Calculated properties

When the coincidence interface of Si-terminated NiSi2(111) with Ta-terminated WC-type TaN(0001) (matched at 7:12 surface cells, rotated by 10.9°, TaN strained by -1% and -1%) is calculated with PBEsol (remark: the same calculation in r2SCAN missed its lab check; an idealized interface), the work of adhesion (W_adh) is 3.70 J/m^2 and the separation energy of the interface, with interfacial atoms staying on their original sides is 3.70 J/m^2.
When the bcc Mo(001) / 4 atomic planes of rock-salt TiN(001) / bcc Mo(001) junction (listed from the bottom up, strained by up to 2.6%, close-packed rows parallel) is calculated with r2SCAN (remark: this method missed its lab check; an idealized interface; it has moments that may be an artifact), the adhesion energy between the TiN and the upper Mo is 4.86 J/m^2.
When the bcc W(110) / Pd3Si-terminated Fe2P-type Pd2Si(0001) junction (listed from the bottom up, matched at 21:4 surface cells, strained by up to 1.9%, each crystal's close-packed rows turned from the last one's by 14°) is calculated with PBEsol (remark: the same calculation in r2SCAN missed its lab check; an idealized interface), the W_ad of the W/Pd2Si interface with W below is 3.94 J/m^2.
When the Mo-terminated A15 Mo3Al(001) / 4 atomic planes of hcp Ru(0001) / Mo-terminated A15 Mo3Al(001) junction (listed from the bottom up, matched at 4:15:4 surface cells, strained by up to 2.3%, each crystal's close-packed rows turned from the last one's by 14° then 14°) is calculated with PBEsol (remark: the same calculation in r2SCAN missed its lab check; an idealized interface; a layer is distorted or partly rebuilt; a lower structure may exist), the adhesion work at the Ru/top Mo3Al interface is 5.09 J/m^2.
We ran r2SCAN on the hcp Ru(0001) / C2/m CuAl(010) junction (listed from the bottom up, matched at 11:1 surface cells, strained by up to 2.7%, each crystal's close-packed rows turned from the last one's by 5°) (remark: this method missed its lab check; an idealized interface; a lower structure may exist) and found that its W_ad of the Ru/CuAl interface with Ru below is 4.12 J/m^2.
When the hcp Ru(0001) / 7 atomic planes of bcc Ta(110) / hcp Ru(0001) junction (listed from the bottom up, matched at 11:9:11 surface cells, strained by up to 0.1%, each crystal's close-packed rows turned from the last one's by 5° then 5°) is calculated with r2SCAN (remark: this method missed its lab check; an idealized interface), the work of adhesion between the Ta and the upper Ru is 5.36 J/m^2.
We ran PBEsol on the fcc Al(111)/Ti-terminated rocksalt TiN(111)/fcc Al(111) heterostructure with a TiN thickness of 7 atomic planes (listed from the bottom up, strained by up to 3.7%, close-packed rows parallel, the two leads twinned) (remark: the same calculation in r2SCAN missed its lab check; an idealized interface) and found that its adhesion energy between the TiN and the upper Al is 4.26 J/m^2.
When the hcp Ru(0001) / Ca-terminated CrB-type CaSi(010) junction (listed from the bottom up, matched at 6:2 surface cells, strained by up to 2%, close-packed rows parallel) is calculated with r2SCAN (remark: this method missed its lab check; an idealized interface; a lower structure may exist), the W_ad of the Ru/CaSi interface with Ru below is 2.42 J/m^2.
When the bcc Mo(110) / 4 atomic planes of Mo2N (fcc metal with ordered N in half of its octahedral holes)(001) / bcc Mo(110) junction (listed from the bottom up, matched at 8:3:8 surface cells, strained by up to 3.2%, each crystal's close-packed rows turned from the last one's by 8° then 8°) is calculated with RPBE (remark: the same calculation in r2SCAN missed its lab check; an idealized interface; a layer is distorted or partly rebuilt; a lower structure may exist), the adhesion energy between the Mo2N and the upper Mo is 3.46 J/m^2.
When the bcc Mo(110) / W-terminated W5Si3-type W5Si3(110) junction (listed from the bottom up, matched at 18:4 surface cells, strained by up to 2.3%, each crystal's close-packed rows turned from the last one's by 7°) is calculated with RPBE (remark: the same calculation in r2SCAN missed its lab check; an idealized interface), the W_ad of the Mo/W5Si3 interface with Mo below is 4.08 J/m^2.
When the fcc Cu(111) / MnP-type NiSi(010) junction (listed from the bottom up, matched at 16:3 surface cells, strained by up to 2.4%, each crystal's close-packed rows turned from the last one's by 9°) is calculated with PBEsol (remark: the same calculation in r2SCAN missed its lab check; an idealized interface), the W_ad of the Cu/NiSi interface with Cu below is 2.91 J/m^2.
When the coincidence interface of RuAl(110) with N-terminated TiN(111) (matched at 13:21 surface cells, rotated by 11.3°, TiN strained by 1.7% and -1.2%) is calculated with PBEsol (remark: the same calculation in r2SCAN missed its lab check; an idealized interface), the work of adhesion (W_adh) is 3.21 J/m^2.
We ran PBEsol on the fcc Rh(111) / D022 Al3Nb(112) junction (listed from the bottom up, matched at 13:3 surface cells, strained by up to 2.4%, each crystal's close-packed rows turned from the last one's by 21°) (remark: the same calculation in r2SCAN missed its lab check; an idealized interface) and found that its W_ad of the Rh/Al3Nb interface with Rh below is 4.43 J/m^2.
When the junction with 2 monolayers of bcc W(110) between two fcc Rh(111) electrodes (listed from the bottom up, matched at 6:5:6 surface cells, strained by up to 2.6%, each crystal's close-packed rows turned from the last one's by 19° then 19°, the two leads aligned) is calculated with PBEsol (remark: the same calculation in r2SCAN missed its lab check; an idealized interface), the work of adhesion between the W and the upper Rh is 5.39 J/m^2.
When the coincidence interface of Cu(111) with bcc Ta(110) (matched at 14:10 surface cells, rotated by 10.2°, Ta strained by 3.1% and -2.7%) is calculated with r2SCAN (remark: this method missed its lab check; an idealized interface), the work of adhesion (W_adh) is 3.49 J/m^2.
We ran r2SCAN+rVV10 on the C54 TiSi2(001) / one sheet of graphene / C54 TiSi2(001) junction (listed from the bottom up, matched at 1:4:1 surface cells, strained by up to 1.8%, each crystal's close-packed rows turned from the last one's by 29° then 29°, with a the shortest axis and c the longest, taking the sheet's zigzag rows) (remark: the same calculation in r2SCAN missed its lab check; an idealized interface; it has moments that may be an artifact) and found that its work of adhesion (between the graphene and the upper TiSi2) is 0.49 J/m².
When the TiN(001)/Cu(111) (rock-salt/fcc) heterostructure (listed from the bottom up, matched at 3:5 surface cells, strained by up to 1.7%, each crystal's close-packed rows turned from the last one's by 14°) is calculated with PBEsol (remark: the same calculation in r2SCAN missed its lab check; an idealized interface), the work of adhesion between TiN (bottom) and Cu (top) is 1.43 J/m^2.
We ran PBEsol on the fcc Cu(111) / hcp Ru(0001) junction (the lowest in energy of 3 small samples, listed from the bottom up, matched at 13:12 surface cells, strained by up to 1.4%, each crystal's close-packed rows turned from the last one's by 16°, with about 50% of the atoms exchanged at random between the two interfacial planes) (remark: the same calculation in r2SCAN missed its lab check; the mixing is imposed, and needn't be stable) and found that its W_adh for Cu (bottom)/Ru (top), incl. unmixing energy is 2.67 J/m^2.
When the fcc Cu(111) / one sheet of h-BN / fcc Cu(111) junction (listed from the bottom up, strained by up to 0.3%, close-packed rows parallel, the two leads twinned, taking the sheet's zigzag rows) is calculated with r2SCAN+rVV10 (remark: the same calculation in r2SCAN missed its lab check; an idealized interface), the work of adhesion (between the h-BN and the upper Cu) is 0.59 J/m².
When the Al-terminated θ-CuAl2(110) / C54 TiSi2(001) junction (listed from the bottom up, strained by up to 1.4%, each crystal's close-packed rows turned from the last one's by 1°, with a the shortest axis and c the longest) is calculated with r2SCAN (remark: this method missed its lab check; an idealized interface; it has moments that may be an artifact; a lower structure may exist), the work of adhesion between CuAl2 (bottom) and TiSi2 (top) is 2.58 J/m^2.
When the vanadium–copper interface formed by joining the bcc V(110) and fcc Cu(111) surfaces (listed from the bottom up, matched at 5:6 surface cells, strained by up to 1.9%, each crystal's close-packed rows turned from the last one's by 19°) is calculated with RPBE (remark: the same calculation in r2SCAN missed its lab check; an idealized interface), the interfacial work of adhesion, Cu overlayer on V is 2.75 J/m^2.
When 4 atomic planes of cubic (rock-salt) TaN(001) sandwiched between two fcc Rh(111) electrodes (listed from the bottom up, matched at 15:10:15 surface cells, strained by up to 2.2%, each crystal's close-packed rows turned from the last one's by 4° then 4°, the two leads twinned) is calculated with PBEsol (remark: the same calculation in r2SCAN missed its lab check; an idealized interface), the adhesion energy between the TaN and the upper Rh is 4.17 J/m^2.
When the CsCl-type RuSi(110) / 7 atomic planes of N-terminated rock-salt TiN(111) / CsCl-type RuSi(110) junction (listed from the bottom up, matched at 7:11:7 surface cells, strained by up to 2.6%, each crystal's close-packed rows turned from the last one's by 17° then 17°) is calculated with r2SCAN (remark: this method missed its lab check; an idealized interface), the work of adhesion (between the lower RuSi and the TiN) is 1.54 J/m² and the adhesive work between TiN and the RuSi above it is 1.56 J/m^2.
We ran r2SCAN on the bcc W(110) / D022 Al3Nb(112) junction (listed from the bottom up, matched at 12:3 surface cells, strained by up to 1%, close-packed rows parallel) (remark: this method missed its lab check; an idealized interface) and found that its W_ad of the W/Al3Nb interface with W below is 4.43 J/m^2.
When the Ir(111)–Al(111) junction of two fcc metals (listed from the bottom up, strained by up to 1.9%, close-packed rows parallel) is calculated with PBEsol (remark: the same calculation in r2SCAN missed its lab check; an idealized interface), the interfacial work of adhesion, Al overlayer on Ir is 5.20 J/m^2.
When the bcc W(110) / D513 Ni2Al3(11-20) junction (listed from the bottom up, matched at 9:2 surface cells, strained by up to 1.6%, each crystal's close-packed rows turned from the last one's by 12°) is calculated with PBEsol (remark: the same calculation in r2SCAN missed its lab check; an idealized interface), the W_ad of the W/Ni2Al3 interface with W below is 4.09 J/m^2.
When the Al-terminated θ-CuAl2(110) / 1 atomic plane of rock-salt TiN(001) / Al-terminated θ-CuAl2(110) junction (listed from the bottom up, matched at 5:12:5 surface cells, strained by up to 2.8%, each crystal's close-packed rows turned from the last one's by 16° then 16°) is calculated with RPBE (remark: the same calculation in r2SCAN missed its lab check; an idealized interface), the adhesive work between TiN and the CuAl2 above it is 0.90 J/m^2.
We ran RPBE on the CsCl-type RhAl(110) / 4 atomic planes of hcp Ru(0001) / CsCl-type RhAl(110) junction (listed from the bottom up, matched at 5:10:5 surface cells, strained by up to 3.3%, close-packed rows parallel) (remark: the same calculation in r2SCAN missed its lab check; an idealized interface) and found that its adhesion work at the Ru/top RhAl interface is 3.27 J/m^2.
We ran PBEsol on the W(110)/TiN(001)/W(110) stack (bcc W, 4 atomic planes of rocksalt TiN) (listed from the bottom up, matched at 15:12:15 surface cells, strained by up to 2.2%, each crystal's close-packed rows turned from the last one's by 8° then 8°) (remark: the same calculation in r2SCAN missed its lab check; an idealized interface) and found that its adhesion energy between the TiN and the upper W is 2.67 J/m^2.
We ran r2SCAN on the fcc-Cu(111)/Os2Al3-structured Ru2Al3(110) heterointerface (listed from the bottom up, matched at 12:2 surface cells, strained by up to 2.6%, each crystal's close-packed rows turned from the last one's by 11°) (remark: this method missed its lab check; an idealized interface) and found that its W_ad of the Cu/Ru2Al3 interface with Cu below is 3.00 J/m^2.
We ran r2SCAN on the L10 TiAl(101) / 7 atomic planes of Ta-terminated rock-salt TaN(111) / L10 TiAl(101) junction (listed from the bottom up, matched at 8:13:8 surface cells, strained by up to 1.2%, each crystal's close-packed rows turned from the last one's by 14° then 14°, the two leads aligned) (remark: this method missed its lab check; an idealized interface; a lower electronic state may exist) and found that its adhesive work between TaN and the TiAl above it is 4.11 J/m^2.
We ran r2SCAN on the Si-terminated fluorite CoSi2(111) / 7 atomic planes of N-terminated rock-salt TaN(111) / Si-terminated fluorite CoSi2(111) junction (listed from the bottom up, matched at 9:13:9 surface cells, strained by up to 0.4%, each crystal's close-packed rows turned from the last one's by 14° then 14°, the two leads aligned) (remark: this method missed its lab check; an idealized interface) and found that its adhesive work between TaN and the CoSi2 above it is 0.87 J/m^2.